Calculated properties

According to G0W0@ωB97X-D3(BJ)//ωB97X-D3(BJ), gaseous dmae (name: 2-dimethylaminoethoxyl radical) (remark: not checked against measurements) has a BE of occupied level 19 (levels counted from the highest, degeneracies grouped) of 21.0 eV, a BE of occupied level 20 (levels counted from the highest, degeneracies grouped) of 23.4 eV, a BE of occupied level 21 (levels counted from the highest, degeneracies grouped) of 23.9 eV, a BE of occupied level 22 (levels counted from the highest, degeneracies grouped) of 28.9 eV, a BE of occupied level 23 (levels counted from the highest, degeneracies grouped) of 29.9 eV and a BE of occupied level 24 (levels counted from the highest, degeneracies grouped) of 31.2 eV. At the G0W0@ωB97X-D3(BJ)//ωB97X-D3(BJ) level, gaseous Cr(CO)4(PMe3) (name: tetracarbonyl(trimethylphosphine)chromium) (remark: not checked against measurements) shows a BE of occupied level 19 (levels counted from the highest, degeneracies grouped) of 17.8 eV, a BE of occupied level 20 (levels counted from the highest, degeneracies grouped) of 18.3 eV, a BE of occupied level 21 (levels counted from the highest, degeneracies grouped) of 18.3 eV, a BE of occupied level 22 (levels counted from the highest, degeneracies grouped) of 18.8 eV, a BE of occupied level 23 (levels counted from the highest, degeneracies grouped) of 23.1 eV and a BE of occupied level 24 (levels counted from the highest, degeneracies grouped) of 24.9 eV. According to G0W0@ωB97X-D3(BJ)//ωB97X-D3(BJ), gaseous Si(iBu)Cl2 (name: dichloro(isobutyl)silicon) (remark: not checked against measurements) has a BE of occupied level 19 (levels counted from the highest, degeneracies grouped) of 19.2 eV, a BE of occupied level 20 (levels counted from the highest, degeneracies grouped) of 22.5 eV, a BE of occupied level 21 (levels counted from the highest, degeneracies grouped) of 25.2 eV, a BE of occupied level 22 (levels counted from the highest, degeneracies grouped) of 25.5 eV and a BE of occupied level 23 (levels counted from the highest, degeneracies grouped) of 25.8 eV. At the G0W0@ωB97X-D3(BJ)//ωB97X-D3(BJ) level, gaseous Fe(cod) (name: (1,5-cyclooctadiene)iron) (remark: not checked against measurements; spin-contaminated) shows a BE of occupied level 19 (levels counted from the highest, degeneracies grouped) of 13.5 eV, a BE of occupied level 20 (levels counted from the highest, degeneracies grouped) of 14.0 eV, a BE of occupied level 21 (levels counted from the highest, degeneracies grouped) of 14.4 eV, a BE of occupied level 22 (levels counted from the highest, degeneracies grouped) of 14.9 eV, a BE of occupied level 23 (levels counted from the highest, degeneracies grouped) of 15.0 eV and a BE of occupied level 24 (levels counted from the highest, degeneracies grouped) of 15.2 eV. At the G0W0@ωB97X-D3(BJ)//ωB97X-D3(BJ) level, gaseous IrCp(C2Me2)(CO) (name: (2-butyne)(carbonyl)(cyclopentadienyl)iridium) (remark: not checked against measurements) shows a BE of occupied level 19 (levels counted from the highest, degeneracies grouped) of 18.2 eV, a BE of occupied level 20 (levels counted from the highest, degeneracies grouped) of 18.2 eV, a BE of occupied level 21 (levels counted from the highest, degeneracies grouped) of 18.3 eV, a BE of occupied level 22 (levels counted from the highest, degeneracies grouped) of 21.7 eV, a BE of occupied level 23 (levels counted from the highest, degeneracies grouped) of 22.9 eV and a BE of occupied level 24 (levels counted from the highest, degeneracies grouped) of 23.4 eV. According to G0W0@ωB97X-D3(BJ)//ωB97X-D3(BJ), gaseous Pt(cod) (name: (1,5-cyclooctadiene)platinum) (remark: not checked against measurements) has a BE of occupied level 19 (levels counted from the highest, degeneracies grouped) of 17.8 eV, a BE of occupied level 20 (levels counted from the highest, degeneracies grouped) of 19.7 eV, a BE of occupied level 21 (levels counted from the highest, degeneracies grouped) of 21.5 eV, a BE of occupied level 22 (levels counted from the highest, degeneracies grouped) of 22.0 eV, a BE of occupied level 23 (levels counted from the highest, degeneracies grouped) of 24.4 eV and a BE of occupied level 24 (levels counted from the highest, degeneracies grouped) of 25.7 eV. At the G0W0@ωB97X-D3(BJ)//ωB97X-D3(BJ) level, gaseous Rh(NMe2)2 (name: bis(dimethylamido)rhodium) (remark: not checked against measurements) shows a BE of occupied level 19 (levels counted from the highest, degeneracies grouped) of 19.8 eV, a BE of occupied level 20 (levels counted from the highest, degeneracies grouped) of 22.6 eV and a BE of occupied level 21 (levels counted from the highest, degeneracies grouped) of 27.1 eV. According to G0W0@ωB97X-D3(BJ)//ωB97X-D3(BJ), gaseous Ni(iPr-amd) (name: (N,N'-diisopropylacetamidinato)nickel) (remark: not checked against measurements) has a BE of occupied level 19 (levels counted from the highest, degeneracies grouped) of 12.2 eV, a BE of occupied level 20 (levels counted from the highest, degeneracies grouped) of 12.5 eV, a BE of occupied level 21 (levels counted from the highest, degeneracies grouped) of 12.5 eV, a BE of occupied level 22 (levels counted from the highest, degeneracies grouped) of 13.3 eV, a BE of occupied level 23 (levels counted from the highest, degeneracies grouped) of 13.5 eV and a BE of occupied level 24 (levels counted from the highest, degeneracies grouped) of 13.8 eV.